Calculated properties

r2SCAN on HSE06 geometries run on wurtzite gallium(III) nitride (space group P6_3mc), Zn–Mg complex (ZnGa–MgGa), charge -1, spin 1/2, about C1 symmetry, nucleus: Ga with 4 N at 1.92 to 1.96 Å, 3.64 Å from the atom with the most spin (remark: the isotropic part lacks core polarization; in a test radical the isotropic part was over 25% off the all-electron value) finished: isotropic ⁶⁹Ga hyperfine coupling a = -28.4 MHz, axial ⁶⁹Ga hyperfine coupling b (A∥ = a + 2b) = 0.61 MHz
rev-vdW-DF2 run on NH2/NH-terminated β-Si3N4(10-10) (4.5 NH2 nm⁻², 4.5 NH nm⁻²), band of the C-H stretch of CH3 bonded to N (the lower in wavenumber of 2 such; 3 modes per cell) at the reacting site after the step N-H* + Hf(NMe2)4 → N-Hf(NMe2)3* + HNMe2, 1.3 nm² cell (remark: the product may have lower forms) finished: mean length of the stretching bonds = 1.115 Å
r2SCAN+rVV10 run on a free-standing (0001) film of 7 cation layers cut from α (corundum, R-3c) Al2O3, indexed on a 4.8 × 4.8 × 13.0 Å cell, 2×2 cell, bare, doped with 2 Ca for Al and 1 O vacancy per 78 Å² cell, dopants in the middle layers (remark: not checked against measurements; includes a lasting rearrangement of the host) finished: mean effective coordination number of Ca = 5.45, mean bond length of Ca = 2.220 Å, mean Bader charge of Ca = 1.56 e, shortest distance from Ca to Ca = 4.01 Å, shortest distance from Ca to O vacancy = 1.33 Å, mean change in the bond vectors far from the dopants = 0.06 Å
r2SCAN+rVV10 run on 180°-rotated stack of monolayer MgCl2 on monolayer PtSe2 with its registry midway between AbC AcB and AbC BaC, sites lettered from the bottom, anions in capitals, strained to a common lattice (remark: not checked against measurements) finished: energy relative to AbC AcB stacking = 10.25 meV per unit cell, interlayer spacing between the facing atomic planes = 3.326 Å, electrostatic potential step (vacuum above minus below) = 144.5 mV
r2SCAN+rVV10 run on H-covered diamond (110) surface, neutral As atom on C's site, 1.07 nm² cell (remark: a carrier lies partly on the slab's underside) finished: mean length of the As atom's bonds to the host (in the top atomic layer, without that site's H) = 1.91 Å
B3LYP-D4/C-PCM run on first intermediate in the aqueous cleavage of the Si-N bond of Si(NH2)(OH)2-N(SiH3)2 (a cluster model of silicon nitride) by HF with HCl, 3 further explicit waters, etchant at 1 mol/L, its parts already together, associative path; at this point: adduct finished: Si-N distance (bond to the leaving group) = 1.744 Å, Si-F distance (new bond) = 1.723 Å, angle between the new bond and the bond to the leaving group = 93 degrees
r2SCAN ΔSCF on r2SCAN+rVV10 geometries run on Ru(0001), with a quarter layer of O in hcp hollows (2×2), surface Ru atom (bonded to O and 9 Ru, and to 2 C and Co of the adsorbate; 1.0 Å below the adsorbate-free surface's top heavy atom; one of 3 alike) beside intact adsorbed Co(CO)3(NO), coverage 0.99 per nm² (remark: its lab check passed, but had no case like this) finished: core-level Ru 3d5/2 binding energy (from the Fermi level, calibrated to one measured line) = 280.21 eV, core-level Ru 3d5/2 binding-energy shift (relative to the substrate's own line) = 0.22 eV, initial-state part of the Ru 3d5/2 shift (relative to the substrate's own line) = 0.23 eV, final-state (screening) part of the Ru 3d5/2 shift (relative to the substrate's own line) = -0.01 eV
RPBE on r2SCAN geometries run on Al1 N2 Ti1 (space group I4_1/amd), substitutional Pd on the Al site (PdAl), an ordered alloy (remark: not checked against measurements) finished: solution energy (against bulk Pd and bulk Al) = 4.38 eV